According to HSE06 + one-dimensional multiphonon theory, Sb on N's site in wurtzite GaN (P63mc) (net spin 1 μB at charge +1 and 0 μB at charge 0) (remark: from an extrapolated curve; such values missed their lab check badly, and real capture can be far faster) has a direct multiphonon-emission cross section for valence-band hole capture at 300 K, q = 0 of 1.1e-15 cm², a direct multiphonon-emission cross section for valence-band hole capture at 150 K, q = 0 of 9.2e-16 cm², a direct multiphonon-emission cross section for valence-band hole capture at 450 K, q = 0 of 1.4e-15 cm², a nonradiative hole capture coefficient at 300 K, direct multiphonon emission, for a centre initially in charge state 0 of 1.1e-08 cm³/s and an activation energy of the hole capture cross section near 300 K for charge state 0 of 0.01 eV.